niobium(II) sulfide in P-3m1, carbon atom occupying a sulfur lattice site, 1 in 18 / r²SCAN / lattice constant a 3.293 Å / cell parameter along the c axis 6.579 Å / average distance from the dopant site to its 6 nearest neighbors 2.315 Å / relative change in volume per atom -1.055 %
LaIrRhSnP in P4/nmm, (100) surface, 4.1 Å film / HSE12 / electronic DOS in a window of about ±0.2 eV centered on the Fermi energy 0.415 states/eV per atom